DFT results

Formula; Space group; System; Method; Result
La3SnN; Imm2; -; SG4; density of electronic states g(E) within roughly 0.2 eV on either side of the Fermi level 0.679 states/eV per atom
rhombohedral K4ZnSb2; R-3m; (10-10) plane strained biaxially by -2%; PET-OMAD-S+D3(BJ) (machine-learned potential); "energy relative to the unstrained structure 3.252 meV per atom; average in-plane stress (tensile positive) -0.705 GPa"